Computed values

Mg$_2$MoInO$_6$ (magnesium molybdenum indium oxide) in R3, (0001)-plane biaxial strain: +1%
functional: PBEsol
net magnetic moment μ: 0.10 μB/atom

SrNdPd$_2$As$_2$ (strontium neodymium palladium arsenide) in Imm2
functional: HISS
net magnetic moment μ: 0.50 μB/atom